## monoclinic AlAsIn3Sb3 (Pm), under uniaxial strain of +2.4% in the [010] direction
GGA-PBE results
a-axis lattice constant: 7.426 Å
b-axis lattice constant: 4.616 Å
c-axis lattice parameter: 7.757 Å
density: 5.069 g/cm3
mean distance to the closest neighbouring atom: 2.728 Å
smallest first-neighbour distance of arsenic: 2.646 Å

## tetragonal Hf3N4Nb (P4/mmm)
revPBE results
average DOS within approximately ±0.2 eV of the Fermi level: 0.345 states/eV per atom